{"formula": "amorphous InGaZnO4 with a low mass density of 5.24 g cm⁻³", "case": "O atom (neighbours Ga at 1.84 Å (which has 4 O), Zn at 1.88 Å (3 O), In at 2.15 Å (5 O); 2.98 Å from the defect) at an O vacancy (charge +2; the missing O was bonded to 1 In, 1 Ga and 1 Zn; nearest metals In at 2.2 Å, Zn at 2.2 Å, Ga at 2.8 Å, Zn at 3.1 Å and In at 3.5 Å)", "xc": "r2SCAN with half a core hole", "remark": "such values missed their lab check; a learned potential made the glass; includes a lasting rearrangement of the glass", "O K-edge XANES onset shift (same atom, with defect minus without) [eV]": 0.32, "centre-of-gravity shift of the O K-edge absorption spectrum with respect to the same atom in the defect-free cell [eV]": 0.09}
{"formula": "monoclinic HfO2", "case": "Mg(Hf), total spin moment of 0 μB in the 0 charge state and 1 μB in the -1 charge state", "xc": "HSE06", "remark": "one charge is never the lowest (negative U); one vibration describes it poorly; from an extrapolated curve; such values missed their lab check", "Huang–Rhys factor in charge state 0, starting from the geometry of charge state -1": 32}
{"formula": "Ni_2 on the α-cristobalite SiO2(101) surface, surface F concentration 4.9 nm⁻²", "case": "lowest-energy geometry found, no chemical reaction with the support", "xc": "PBEsol", "remark": "the same calculation in r2SCAN+rVV10 missed its lab check; an atom lies within the surface; includes the cost of raising sunken adatoms to the surface; rests on an intact structure that is metastable against reacting with the surface; the flat form isn't level", "binding energy per atom relative to isolated adatoms (positive = bound) [eV]": 0.26, "E_(N−1) + E_1 − E_N (adsorbed clusters and isolated adatom) [eV]": 0.51}
{"formula": "Si(111), with one H on each top Si atom", "case": "etch step (*Si)3Si• + CH2F2(g) → (*Si)3SiF + CH2F(g) (the dangling bond taking F from CH2F2), 1.15 nm² cell", "xc": "HSE06-D3(BJ)//r2SCAN+rVV10 with a ωB97M-V cluster correction", "remark": "r2SCAN+rVV10 missed its lab check on barriers; semilocal DFT tends to lower or remove radicals' barriers", "reaction barrier measured from the adsorbed initial state [eV]": 1.29, "transition state energy E_TS referenced to the free reactants [eV]": 1.13, "activation energy of the reverse reaction starting from the adsorbed products [eV]": 1.88, "overall reaction barrier, taken as the greatest climb from any state to a later one on the energy profile including desorption [eV]": 1.29}